{"formula": "LaIr3Ga2", "sg": "P6/mmm", "xc": "r²SCAN", "density [g/cm³]": 13.40, "energy above competing phases [meV/atom]": -41, "cohesive energy [eV/atom]": 5.91, "states at Fermi level [per eV per atom]": 0.56}
{"formula": "orthorhombic Nb3Re", "sg": "Immm", "xc": "GGA-PBEsol", "density [g/cm³]": 11.62, "states at Fermi level [per eV per atom]": 0.55}
{"formula": "orthorhombic KCl3", "sg": "Pnma", "xc": "r²SCAN+rVV10", "density [g/cm³]": 2.29, "energy above competing phases [meV/atom]": -34, "cohesive energy [eV/atom]": 2.50}
{"formula": "BeZnSn2Sb4", "sg": "I-4", "xc": "r²SCAN", "density [g/cm³]": 5.55, "energy above competing phases [meV/atom]": 3, "cohesive energy [eV/atom]": 2.80}
{"formula": "perovskite ErScO3", "xc": "r²SCAN", "density [g/cm³]": 7.19, "energy above competing phases [meV/atom]": 28}
{"formula": "cubic BaF2", "sg": "Fm-3m", "xc": "r²SCAN", "density [g/cm³]": 4.90, "energy above competing phases [meV/atom]": -848, "cohesive energy [eV/atom]": 5.45, "experiment": "density 4.89 g/cm³ (printed as specific gravity), cohesive energy 1533 kJ/mol (atomization energy of the solid, per formula unit)"}
{"formula": "Mo3Se2S4", "sg": "Cmcm", "xc": "r²SCAN+rVV10", "density [g/cm³]": 5.58, "energy above competing phases [meV/atom]": 0, "cohesive energy [eV/atom]": 4.88}
{"formula": "orthorhombic Cs2SnO3", "sg": "Cmcm", "xc": "r²SCAN+rVV10", "density [g/cm³]": 5.73, "energy above competing phases [meV/atom]": -74, "cohesive energy [eV/atom]": 4.10}
{"formula": "cubic BaLa7Bi8", "sg": "Fm-3m", "xc": "r²SCAN+rVV10", "density [g/cm³]": 7.75, "energy above competing phases [meV/atom]": 38, "cohesive energy [eV/atom]": 4.51, "states at Fermi level [per eV per atom]": 0.30}
{"formula": "monoclinic CsPd2Sb2", "sg": "C2/m", "xc": "r²SCAN", "density [g/cm³]": 6.37, "energy above competing phases [meV/atom]": -32, "cohesive energy [eV/atom]": 3.36, "states at Fermi level [per eV per atom]": 0.28}
{"formula": "KTi2CO2", "sg": "P-3m1", "xc": "r²SCAN", "density [g/cm³]": 4.29, "cohesive energy [eV/atom]": 6.03, "states at Fermi level [per eV per atom]": 0.223}
{"formula": "rhombohedral Rb3TeO3F3", "sg": "R3", "xc": "r²SCAN", "density [g/cm³]": 4.26, "energy above competing phases [meV/atom]": -9, "cohesive energy [eV/atom]": 3.70}